Relaxed structures from a DFT study of C on Sb's site at the Ga core of the 90° Shockley partial in GaSb (F-43m)

They can include metastable forms and reference structures, such as a clean host or a free molecule. Learned potentials proposed many of the starting structures, and made any amorphous part.

The defect in the dipole's cell (CGa288Sb287, net moment 1 μB), relaxed in r2SCAN:
576
Lattice="21.2393 -21.3152 0.0118 23.7565 21.3152 -0.032 0 0 17.3492" pbc="T T T"
Sb 22.132 -18.207 0.032
Ga 24.609 -17.311 0.031
Sb 24.489 -14.655 0.018
Sb 16.971 -14.644 0.023
Ga 19.478 -13.749 0.024
Ga 26.953 -13.725 0.01
Sb 11.879 -11.108 0.029
Sb 19.439 -11.082 0.013
Sb 26.915 -11.086 0
Ga 14.401 -10.2 0.002
Ga 21.95 -10.206 0.008
Sb 21.981 -7.545 0.001
Ga 24.49 -6.657 -0.005
Ga 31.902 -6.741 0.004
Ga 9.309 -6.627 0.026
Ga 16.972 -6.64 -0.001
Sb 31.929 -4.102 -0.007
Sb 39.188 -4.072 -0.004
Sb 9.219 -3.957 0.034
Ga 4.147 -3.111 0.033
Sb 41.348 -0.466 -0.005
Ga 38.832 0.392 -0.005
Ga 15.62 1.303 -0.007
Sb 38.345 3.045 0.017
Sb 8.283 3.111 0.006
Ga 25.36 4.007 -0.015
Ga 40.838 4.007 0.008
Sb 17.982 6.587 -0.015
Sb 33.094 6.592 0.019
Sb 25.49 6.663 -0.01
Ga 20.482 7.498 -0.017
Ga 28.017 7.539 -0.003
Ga 35.628 7.507 0.005
Sb 20.537 10.164 -0.007
Sb 28.059 10.205 -0.002
Ga 15.611 11.057 0.012
Ga 23.028 11.079 -0.012
Ga 30.579 11.091 0.014
Sb 23.008 13.742 -0.009
Sb 30.558 13.765 0.003
Ga 18.043 14.602 -0.012
Ga 25.503 14.642 -0.007
Sb 25.408 17.303 -0.008
Ga 20.391 18.189 -0.005
Ga 34.408 -3.277 0.137
Sb 3.798 -0.452 0.13
Ga 1.249 0.45 0.057
Ga 8.724 0.453 0.13
Ga 33.073 3.895 0.056
Sb 15.579 13.69 0.052
Sb 34.879 -0.715 0.546
Ga 14.579 3.941 1.67
Ga 11.985 0.719 1.838
Sb 13.202 -3.885 2.029
Sb 11.971 3.313 2.013
Sb 30.631 -11.096 2.14
Ga 13.161 -6.578 2.111
Ga 15.787 -2.984 2.068
Sb 37.512 -0.571 2.067
Sb 31.078 -0.509 2.11
Sb 23.716 -0.446 2.138
Sb 16.199 -0.288 2.088
Ga 18.786 0.494 2.136
Ga 26.271 0.454 2.085
Sb 18.993 3.138 2.061
Sb 26.617 3.101 2.14
Ga 21.538 4.001 2.105
Ga 7.046 4.059 2.147
Sb 14.384 6.599 2.08
Sb 21.733 6.65 2.15
Ga 9.42 7.595 2.093
Ga 16.826 7.554 2.142
Sb 18.391 -18.2 2.197
Ga 20.878 -17.295 2.199
Sb 20.752 -14.64 2.188
Sb 28.196 -14.62 2.161
Ga 15.655 -13.803 2.193
Ga 23.245 -13.757 2.184
Sb 15.649 -11.11 2.18
Sb 23.199 -11.101 2.173
Ga 33.135 -10.291 2.154
Ga 10.616 -10.18 2.2
Ga 18.169 -10.203 2.185
Ga 25.689 -10.206 2.172
Sb 33.119 -7.668 2.156
Sb 25.711 -7.555 2.164
Sb 10.623 -7.481 2.192
Sb 18.206 -7.523 2.182
Ga 20.738 -6.654 2.17
Ga 28.205 -6.678 2.154
Sb 5.456 -3.972 2.21
Sb 20.859 -3.991 2.171
Sb 28.296 -4.024 2.152
Ga 30.793 -3.168 2.168
Ga 37.996 -3.167 2.173
Ga 23.39 -3.095 2.157
Ga 7.963 -3.026 2.241
Ga 42.528 0.461 2.165
Sb 4.614 3.099 2.192
Ga 36.95 3.837 2.186
Ga 29.197 3.954 2.152
Sb 29.288 6.631 2.157
Sb 36.885 6.553 2.168
Ga 31.837 7.49 2.201
Ga 24.24 7.553 2.152
Sb 16.845 10.185 2.173
Sb 24.29 10.213 2.158
Sb 31.861 10.187 2.181
Ga 19.32 11.083 2.158
Ga 26.799 11.107 2.162
Sb 19.284 13.731 2.16
Sb 26.782 13.772 2.164
Ga 21.758 14.633 2.159
Ga 29.292 14.676 2.174
Sb 21.652 17.284 2.154
Ga 24.12 18.19 2.157
Sb 23.794 20.851 2.175
Ga 35.586 -6.789 2.254
Sb 35.568 -4.163 2.32
Ga 5.118 0.458 2.275
Sb 34.294 2.983 2.268
Sb 7.727 -0.357 2.445
Ga 33.547 0.408 2.518
Sb 12.657 -0.447 4.101
Ga 29.87 0.427 4.243
Ga 38.787 0.44 4.208
Sb 15.411 3.169 4.155
Ga 26.964 -13.766 4.345
Sb 19.446 -11.091 4.346
Sb 26.91 -11.121 4.337
Ga 29.391 -10.252 4.316
Ga 14.39 -10.167 4.339
Ga 21.956 -10.212 4.342
Sb 21.985 -7.553 4.333
Sb 29.384 -7.621 4.321
Sb 14.404 -7.469 4.315
Ga 31.886 -6.85 4.321
Ga 24.489 -6.659 4.33
Ga 16.934 -6.561 4.323
Sb 31.889 -4.235 4.313
Sb 39.216 -4.055 4.341
Sb 24.603 -4.004 4.321
Sb 17.006 -3.864 4.309
Ga 12.026 -3.06 4.262
Ga 19.596 -3.068 4.319
Ga 27.11 -3.113 4.317
Sb 27.376 -0.46 4.294
Sb 41.334 -0.465 4.321
Ga 1.266 0.457 4.348
Ga 22.474 0.463 4.309
Sb 30.428 3.047 4.345
Sb 22.788 3.111 4.279
Sb 38.341 3.081 4.346
Sb 8.265 3.231 4.327
Ga 17.918 3.978 4.312
Ga 25.339 3.999 4.291
Ga 40.85 4.005 4.329
Ga 10.726 4.164 4.261
Sb 18.021 6.635 4.315
Sb 25.493 6.662 4.313
Sb 10.661 6.773 4.261
Ga 13.172 7.514 4.267
Ga 20.507 7.535 4.321
Ga 28.023 7.548 4.317
Ga 35.628 7.496 4.341
Sb 13.148 10.157 4.299
Sb 20.553 10.186 4.323
Sb 28.074 10.222 4.325
Ga 15.623 11.04 4.348
Ga 23.04 11.091 4.329
Ga 30.599 11.126 4.338
Sb 23.008 13.747 4.329
Sb 30.606 13.816 4.337
Ga 18.054 14.613 4.335
Ga 25.498 14.639 4.331
Sb 25.387 17.295 4.329
Ga 20.422 18.196 4.327
Sb 22.137 -18.203 4.368
Ga 24.613 -17.306 4.371
Sb 24.487 -14.656 4.353
Sb 16.978 -14.65 4.356
Ga 19.485 -13.754 4.355
Sb 11.878 -11.116 4.363
Ga 9.372 -6.53 4.372
Sb 9.376 -3.819 4.382
Ga 4.115 -3.119 4.366
Sb 3.78 -0.457 4.372
Sb 19.905 -0.421 4.351
Ga 15.15 0.541 4.369
Ga 33.061 3.873 4.442
Sb 33.09 6.575 4.398
Sb 15.603 13.666 4.381
Ga 34.306 -3.294 4.491
Ga 8.799 0.663 4.747
Sb 33.847 -0.698 4.984
Ga 11.039 0.663 5.838
Sb 31.191 -0.668 6.248
Sb 37.726 -0.489 6.428
Sb 11.837 3.152 6.401
Ga 14.312 4.032 6.424
Sb 18.381 -18.204 6.537
Ga 20.875 -17.303 6.542
Sb 20.748 -14.644 6.53
Sb 28.2 -14.615 6.527
Ga 23.244 -13.765 6.526
Ga 15.704 -13.746 6.521
Sb 15.672 -11.072 6.504
Sb 23.194 -11.108 6.515
Sb 30.64 -11.094 6.484
Ga 33.144 -10.289 6.485
Ga 10.615 -10.184 6.53
Ga 18.185 -10.173 6.502
Ga 25.685 -10.219 6.505
Sb 33.126 -7.654 6.503
Sb 25.7 -7.569 6.501
Sb 10.624 -7.487 6.536
Sb 18.211 -7.5 6.481
Ga 28.196 -6.708 6.493
Ga 13.158 -6.573 6.509
Ga 20.743 -6.646 6.492
Sb 28.262 -4.064 6.491
Sb 5.421 -4.011 6.527
Sb 20.857 -3.988 6.475
Sb 13.207 -3.881 6.51
Ga 30.756 -3.265 6.462
Ga 37.976 -3.155 6.499
Ga 7.909 -3.055 6.538
Ga 23.386 -3.093 6.48
Ga 15.791 -2.991 6.536
Sb 23.704 -0.443 6.468
Ga 26.22 0.476 6.463
Ga 42.57 0.461 6.475
Sb 4.625 3.116 6.524
Sb 19.108 3.097 6.489
Sb 26.579 3.119 6.473
Ga 21.619 3.992 6.479
Ga 29.146 3.993 6.474
Ga 37.048 3.984 6.53
Ga 7.078 4.065 6.527
Sb 14.339 6.667 6.473
Sb 21.744 6.652 6.487
Sb 29.267 6.658 6.495
Sb 36.95 6.653 6.512
Ga 16.827 7.533 6.491
Ga 24.25 7.545 6.486
Ga 31.81 7.528 6.531
Ga 9.432 7.592 6.457
Sb 16.846 10.172 6.515
Sb 24.293 10.204 6.494
Sb 31.851 10.211 6.515
Ga 19.326 11.07 6.493
Ga 26.8 11.089 6.497
Sb 19.298 13.715 6.491
Sb 26.769 13.752 6.498
Ga 21.767 14.642 6.501
Ga 29.273 14.644 6.502
Sb 21.666 17.297 6.5
Ga 24.138 18.204 6.505
Sb 23.864 20.871 6.513
Ga 35.605 -6.796 6.559
Sb 35.578 -4.167 6.611
Ga 4.856 0.452 6.59
Ga 18.662 0.462 6.55
Sb 34.524 3.048 6.616
Sb 7.333 -0.438 6.654
Sb 16.055 -0.329 6.697
Ga 35.279 0.474 6.877
Sb 11.046 -0.424 8.297
Ga 30.111 0.439 8.506
Ga 27.111 -3.095 8.648
Ga 11.7 -3.019 8.579
Sb 20.005 -0.458 8.635
Sb 27.52 -0.454 8.565
Ga 38.913 0.424 8.579
Ga 22.516 0.462 8.632
Sb 30.448 3.083 8.621
Ga 10.702 4.099 8.59
Sb 10.655 6.721 8.618
Ga 13.139 7.558 8.646
Sb 13.134 10.18 8.649
Sb 22.152 -18.201 8.712
Ga 24.633 -17.306 8.711
Sb 16.976 -14.638 8.697
Sb 24.501 -14.65 8.696
Ga 19.481 -13.737 8.695
Ga 26.969 -13.723 8.688
Sb 11.875 -11.103 8.704
Sb 19.436 -11.068 8.683
Sb 26.931 -11.081 8.676
Ga 14.399 -10.199 8.678
Ga 21.95 -10.2 8.679
Ga 29.423 -10.207 8.658
Sb 29.433 -7.565 8.663
Sb 14.44 -7.519 8.653
Sb 21.976 -7.539 8.669
Ga 24.485 -6.651 8.665
Ga 31.936 -6.734 8.675
Ga 9.294 -6.632 8.705
Ga 16.972 -6.633 8.667
Sb 31.976 -4.076 8.668
Sb 39.211 -4.093 8.65
Sb 9.204 -3.967 8.714
Sb 17.091 -3.969 8.653
Sb 24.597 -3.989 8.655
Ga 4.149 -3.106 8.715
Ga 19.646 -3.102 8.656
Sb 41.409 -0.462 8.656
Sb 8.289 3.108 8.682
Sb 22.839 3.108 8.654
Sb 38.356 3.057 8.689
Sb 15.514 3.254 8.671
Ga 33.064 3.896 8.72
Ga 25.366 4.008 8.655
Ga 40.853 4.014 8.681
Ga 17.991 4.067 8.659
Sb 33.09 6.593 8.688
Sb 18.066 6.696 8.666
Sb 25.489 6.665 8.663
Ga 28.014 7.539 8.67
Ga 35.622 7.515 8.674
Ga 20.549 7.573 8.661
Sb 20.572 10.218 8.668
Sb 28.056 10.204 8.673
Ga 15.618 11.048 8.686
Ga 23.06 11.109 8.665
Ga 30.574 11.087 8.687
Sb 15.588 13.682 8.722
Sb 23.024 13.762 8.67
Sb 30.548 13.758 8.679
Ga 18.058 14.583 8.655
Ga 25.515 14.653 8.672
Sb 25.413 17.31 8.674
Ga 20.409 18.186 8.667
Ga 34.474 -3.267 8.827
Sb 3.803 -0.447 8.822
Ga 8.58 0.43 8.807
Ga 1.27 0.456 8.757
Ga 14.935 0.7 8.975
Sb 34.997 -0.685 9.31
Ga 12.675 0.673 10.044
Sb 37.612 -0.654 10.613
Sb 13.225 -3.856 10.695
Ga 26.278 0.46 10.748
Sb 11.903 3.16 10.725
Sb 28.205 -14.625 10.845
Sb 23.201 -11.096 10.845
Sb 30.637 -11.102 10.824
Ga 33.146 -10.318 10.848
Ga 25.692 -10.202 10.843
Sb 33.124 -7.688 10.837
Sb 25.712 -7.549 10.833
Ga 20.735 -6.655 10.843
Ga 28.208 -6.669 10.825
Ga 13.167 -6.549 10.781
Sb 20.856 -3.992 10.84
Sb 28.297 -4.014 10.817
Ga 38.005 -3.268 10.84
Ga 30.799 -3.164 10.832
Ga 23.386 -3.091 10.826
Ga 15.848 -3.023 10.803
Sb 31.082 -0.503 10.758
Sb 16.424 -0.411 10.848
Sb 23.732 -0.442 10.795
Ga 18.914 0.462 10.833
Sb 19.143 3.111 10.826
Sb 26.606 3.107 10.823
Ga 36.932 3.849 10.844
Ga 21.636 4.01 10.83
Ga 29.189 3.956 10.829
Ga 7.079 4.053 10.839
Sb 29.286 6.633 10.832
Sb 36.881 6.562 10.836
Sb 21.755 6.664 10.833
Sb 14.366 6.76 10.841
Ga 9.43 7.588 10.787
Ga 16.859 7.568 10.843
Ga 24.255 7.562 10.834
Sb 24.3 10.22 10.838
Ga 19.332 11.097 10.839
Ga 26.806 11.111 10.841
Sb 19.29 13.742 10.842
Sb 26.786 13.774 10.844
Ga 21.765 14.64 10.839
Sb 21.654 17.292 10.837
Ga 24.124 18.196 10.84
Sb 18.399 -18.194 10.872
Ga 20.889 -17.29 10.873
Sb 20.754 -14.634 10.861
Ga 15.654 -13.799 10.865
Ga 23.249 -13.753 10.858
Sb 15.648 -11.107 10.855
Ga 10.617 -10.171 10.875
Ga 18.167 -10.194 10.86
Sb 10.631 -7.471 10.865
Sb 18.201 -7.514 10.86
Ga 35.593 -6.821 10.931
Sb 5.458 -3.974 10.889
Ga 7.962 -3.027 10.93
Ga 42.526 0.467 10.852
Sb 34.276 3 10.942
Sb 4.636 3.104 10.878
Ga 14.307 4.158 10.862
Ga 31.834 7.496 10.872
Sb 16.859 10.197 10.852
Sb 31.862 10.193 10.853
Ga 29.293 14.675 10.853
Sb 23.798 20.857 10.871
Sb 35.563 -4.194 11.017
Ga 5.102 0.459 10.976
Sb 7.687 -0.364 11.149
Ga 33.542 0.424 11.208
Sb 12.714 -0.366 12.575
Ga 12.08 -2.959 12.917
Ga 29.879 0.422 12.912
Ga 38.646 0.438 12.921
Sb 10.675 6.734 12.942
Sb 22.139 -18.203 13.045
Ga 24.615 -17.306 13.045
Sb 16.969 -14.654 13.029
Sb 24.486 -14.656 13.03
Ga 19.478 -13.758 13.027
Ga 26.964 -13.767 13.021
Sb 11.879 -11.112 13.035
Sb 19.442 -11.093 13.019
Sb 26.907 -11.122 13.01
Ga 29.388 -10.252 12.992
Ga 14.39 -10.16 13.013
Ga 21.953 -10.214 13.014
Sb 21.983 -7.553 13.006
Sb 29.379 -7.621 12.993
Sb 14.408 -7.461 12.986
Ga 31.882 -6.855 12.993
Ga 24.487 -6.657 13
Ga 16.947 -6.58 13.03
Ga 9.387 -6.509 13.043
Sb 31.877 -4.239 12.982
Sb 39.206 -4.066 13.045
Sb 24.601 -4.001 12.989
Sb 17.033 -3.893 13.037
Sb 9.421 -3.796 13.048
Ga 4.119 -3.118 13.046
Ga 19.622 -3.081 13.009
Ga 27.107 -3.107 12.984
Sb 27.378 -0.454 12.963
Sb 41.229 -0.465 12.951
Sb 20.035 -0.442 13.029
Ga 15.201 0.504 12.977
Ga 22.563 0.464 13.001
Sb 30.425 3.047 13.019
Sb 22.81 3.116 13.023
Sb 38.318 3.089 13.003
Sb 8.287 3.235 13.046
Ga 17.923 3.981 12.99
Ga 25.354 4.004 13.001
Ga 40.843 3.998 12.997
Ga 10.773 4.112 12.96
Sb 18.029 6.639 13.014
Sb 25.502 6.667 12.998
Ga 13.166 7.529 13.048
Ga 20.512 7.54 12.999
Ga 35.626 7.499 13.016
Ga 28.031 7.552 12.997
Sb 13.141 10.167 13.031
Sb 20.556 10.192 13.004
Sb 28.082 10.227 13.004
Ga 15.622 11.032 13.029
Ga 23.042 11.095 13.006
Ga 30.607 11.134 13.015
Sb 23.009 13.751 13.01
Sb 30.62 13.825 13.011
Ga 18.05 14.602 13.021
Ga 25.5 14.641 13.009
Sb 25.389 17.298 13.01
Ga 20.403 18.198 13.001
Sb 3.789 -0.455 13.083
Ga 1.265 0.457 13.051
Sb 15.427 3.155 13.086
Ga 33.05 3.892 13.12
Sb 33.085 6.588 13.07
Sb 15.601 13.655 13.066
Ga 34.292 -3.296 13.175
Ga 8.816 0.661 13.418
Sb 33.793 -0.7 13.643
Ga 11.131 0.76 14.363
Sb 31.168 -0.684 14.933
Ga 30.737 -3.282 15.133
Ga 42.474 0.449 15.143
Sb 11.982 3.176 15.123
Ga 9.434 7.58 15.122
Sb 18.363 -18.206 15.208
Ga 20.861 -17.309 15.21
Sb 20.738 -14.65 15.202
Sb 28.197 -14.613 15.206
Ga 23.234 -13.769 15.198
Ga 15.701 -13.749 15.197
Sb 15.671 -11.074 15.177
Sb 23.187 -11.111 15.188
Sb 30.633 -11.103 15.157
Ga 33.125 -10.263 15.185
Ga 10.622 -10.178 15.206
Ga 18.189 -10.189 15.186
Ga 25.677 -10.222 15.176
Sb 25.692 -7.572 15.172
Sb 33.109 -7.639 15.189
Sb 10.636 -7.476 15.206
Sb 18.222 -7.521 15.174
Ga 35.593 -6.801 15.235
Ga 20.75 -6.654 15.175
Ga 28.186 -6.712 15.164
Ga 13.169 -6.551 15.176
Sb 28.244 -4.069 15.16
Sb 5.436 -4.007 15.2
Sb 20.874 -3.995 15.164
Sb 13.211 -3.85 15.177
Ga 37.944 -3.153 15.192
Ga 7.935 -3.067 15.196
Ga 23.404 -3.098 15.163
Sb 37.641 -0.492 15.157
Sb 23.737 -0.45 15.175
Ga 18.793 0.492 15.174
Ga 26.249 0.472 15.156
Sb 4.616 3.113 15.205
Sb 19.005 3.136 15.235
Sb 26.6 3.116 15.167
Ga 21.551 3.999 15.199
Ga 29.16 3.993 15.16
Ga 37.037 3.977 15.211
Ga 7.059 4.068 15.208
Sb 14.369 6.554 15.212
Sb 36.948 6.648 15.184
Sb 21.739 6.65 15.167
Sb 29.275 6.659 15.174
Ga 16.807 7.538 15.184
Ga 24.248 7.544 15.167
Ga 31.816 7.534 15.212
Sb 16.842 10.173 15.195
Sb 24.291 10.202 15.172
Sb 31.857 10.218 15.192
Ga 19.32 11.067 15.174
Ga 26.8 11.091 15.173
Sb 19.29 13.714 15.18
Sb 26.774 13.754 15.173
Ga 21.756 14.645 15.176
Ga 29.281 14.647 15.174
Sb 21.652 17.303 15.176
Ga 24.124 18.205 15.177
Sb 23.796 20.868 15.175
Sb 35.553 -4.177 15.293
Ga 15.798 -2.983 15.255
Sb 16.202 -0.288 15.272
Ga 4.915 0.457 15.286
Sb 34.508 3.063 15.282
Sb 7.417 -0.442 15.361
Ga 35.169 0.477 15.549
Ga 14.571 3.874 15.564
Sb 11.301 -0.383 16.924
Ga 30.123 0.436 17.204
Ga 10.679 4.107 17.212
Ga 29.404 -10.22 17.325
Sb 29.41 -7.583 17.335
Sb 14.437 -7.517 17.323
Sb 17.106 -3.967 17.34
Sb 24.605 -3.996 17.339
Ga 19.662 -3.091 17.337
Ga 27.118 -3.102 17.331
Ga 11.723 -3.022 17.274
Sb 27.536 -0.461 17.259
Sb 19.99 -0.446 17.334
Ga 22.511 0.457 17.326
Sb 22.825 3.104 17.332
Sb 30.463 3.081 17.301
C 15.514 3.283 17.308
Ga 17.474 3.935 17.314
Sb 10.668 6.731 17.284
Ga 13.161 7.564 17.312
Sb 13.131 10.184 17.326
